First-principles data

The band of the O-H stretch of OH bonded to Si (2 modes per cell) at the reacting site before the step O-H* + SiMe3Cl → O-SiMe3* + HCl on amorphous SiO2 surface with 4.1 OH groups per nm² (slab model with a cell area of 1.5 nm²) was studied in rev-vdW-DF2 (remark: such values missed their lab check in r2SCAN+rVV10; one small patch, and a learned potential made the glass), where its harmonic wavenumber (intensity-weighted mean) equals 3718 cm-1.
The band of the wag of SiH2 bonded to Ge and Si (one mode per cell) at the reacting site after the step Si2H6(g) → Si2H5* + H* (at the two atoms of one dimer (bare Si and bare Ge)) on Si(001)-(2×1) surface terminated with hydrogen except at the reaction site (slab model with a cell area of 2.4 nm²) was studied in rev-vdW-DF2 (remark: the product may have lower forms), where its harmonic wavenumber equals 668 cm-1.
Nb replacing Hf next to N at an interstitial site in monoclinic HfO2 (space group No. 14) (charge 0, at a 3-fold site of O, C1 symmetry, local vibrational mode: the only one, mainly a stretch of O-N) was studied in RPBE at r²SCAN's lattice (remark: its lab check passed, but had no case like this; the structure may be metastable in r2SCAN), where its harmonic wavenumber equals 912 cm-1.
B on Si's site in β-Si3N4 (space group P63/m) (charge 0, Cs symmetry, local vibrational mode: the highest of 2, in a phonon gap) was studied in r2SCAN meta-GGA (remark: its lab check passed, but had no case like this), where its harmonic wavenumber equals 825 cm-1, its harmonic wavenumber (84-site cell, one k-point) equals 822 cm-1 and its harmonic wavenumber (¹⁰B in place of ¹¹B at the defect's B) equals 832 cm-1.